DFT results

[r2SCAN] triclinic SnNa2Si2O7 (space group P-1): average Bader volume per Na atom = 8.5 Å^3, average Bader volume per Sn atom = 9.6 Å^3, average Bader volume per Si atom = 2.8 Å^3, average Bader volume per O atom = 15.8 Å^3
[r2SCAN] cubic IrMoTiZr (space group F-43m): calculated electronic band gap = 0.00 eV
[r2SCAN] monoclinic PuTb2Ca3N6 (space group C2/m): Nv at 300 K = 2.7e+19 per cm³, energy separation to the next valence band of the same spin = 0.77 eV, absolute energy difference between the majority- and minority-spin VBMs = 1.06 eV
[r2SCAN] rhombohedral iridium(III) selenide (Ir2Se3) (space group R-3c): elastic constant C11 = 255 GPa, elastic constant C12 = 110 GPa, elastic constant C13 = 112 GPa, elastic constant C33 = 186 GPa, elastic constant C44 = 108 GPa, elastic constant C14 = -14.1 GPa
[r2SCAN] rhombohedral V2CaBa2O8 (space group R-3m): hydrostatic pressure coefficient of the energy gap = 17.8 meV/GPa, calculated band gap volume deformation potential = -1.45 eV, calculated direct-gap volume deformation potential aV = -1.55 eV, bulk modulus of elasticity = 81.8 GPa
[r2SCAN] Sc6WO12 (space group R-3): elastic constant C15 = 14.3 GPa
[r2SCAN] Zr6RhPt (space group I4/mmm): Drude plasma energy ħΩ_p = 4.12 eV, root-mean-square Fermi velocity = 4.18 ×10⁵ m/s, bulk resistivity × electron mean free path = 12.8 ×10⁻¹⁶ Ω m², minimum plasma energy ħω_p = 3.69 eV, maximum plasma energy ħω_p = 4.31 eV, ρ × λ (best axis) = 11.8 ×10⁻¹⁶ Ω m²
[r2SCAN+rVV10] tetragonal CaTeSe2 (space group P4/mmm): ρλ product along the least favorable axis = 12.4 ×10⁻¹⁶ Ω m²
[r2SCAN] monoclinic InCo3La6 (space group P21/m): shortest La–Co bond length = 2.59 angstrom, shortest La–In bond length = 3.42 angstrom
[r2SCAN+U+rVV10] monoclinic MnCs2I4 (space group P21/m): hole effective mass along the b axis = 0.55 m_0, hole effective mass mh* at 9° from [100] = 8.5 m_0, effective mass of holes at 9° to the ab-plane normal = 18 m_0
[r2SCAN+rVV10] orthorhombic ordered KI0.75Cl0.25 (space group Cmmm): mean atomic volume = 39.8 Å3/atom
[r2SCAN] tetragonal FeMnTa6 (space group I4/mmm): density of states at the Fermi level with spin-orbit coupling = 0.56 per eV per atom, atomisation energy per atom including spin-orbit effects = 6.63 eV atom⁻¹